Calculated properties

## (010)-oriented In5Ag2Sr surface (Immm), 12.2 Å film
DFT-PBEsol results
average DOS within approximately ±0.2 eV of the Fermi level: 0.399 states/eV per atom

## (001)-oriented CoSc2SiGe surface (C2/m), 8.3 Å film
DFT-PBEsol results
average DOS within approximately ±0.2 eV of the Fermi level: 0.625 states/eV per atom

## (11-20)-oriented ZnMgSr2 surface (R3m), 4.7 Å film
v2-sregTM results
average DOS within approximately ±0.2 eV of the Fermi level: 1.086 states/eV per atom

## FeCr2S4 (C2/m), (010) surface, 4.7 Å film
DFT-PBEsol results
average DOS within approximately ±0.2 eV of the Fermi level: 0.393 states/eV per atom
spin polarization P close to the Fermi level: -34.93 %
maximum local spin moment: 1.726 μ_B

## (100)-oriented AgRhMg6 surface (I4/mmm), 4.6 Å film
rev-vdW-DF2 results
average DOS within approximately ±0.2 eV of the Fermi level: 0.678 states/eV per atom

## (100)-oriented SnAuBa surface (Imm2), 9.9 Å film
MS0 results
average DOS within approximately ±0.2 eV of the Fermi level: 0.342 states/eV per atom

## Zr5Fe4Co (P4/mmm), (110) surface, 6.6 Å film
DFT-PBEsol results
remark: doubtful
average DOS within approximately ±0.2 eV of the Fermi level: 1.224 states/eV per atom
spin polarization P close to the Fermi level: -38.63 %

## (010)-oriented Ni3Y2B6 surface (Cmmm), 4.3 Å film
DFT-PBEsol results
average DOS within approximately ±0.2 eV of the Fermi level: 0.570 states/eV per atom

## (001)-oriented Mo2Ta5 surface (C2/m), 21.5 Å film
DFT-r2SCAN results
average DOS within approximately ±0.2 eV of the Fermi level: 0.806 states/eV per atom

## CoPd3 (P4/mmm), (110) surface, 3.8 Å film
HSE12s results
average DOS within approximately ±0.2 eV of the Fermi level: 0.318 states/eV per atom
maximum local spin moment: 2.725 μ_B

## (100)-oriented ZrScMg surface (P4/nmm), 8.0 Å film
DFT-PBEsol results
average DOS within approximately ±0.2 eV of the Fermi level: 1.298 states/eV per atom

## (100)-oriented La7Sr surface (Immm), 9.2 Å film
DFT-HSE06 results
average DOS within approximately ±0.2 eV of the Fermi level: 1.227 states/eV per atom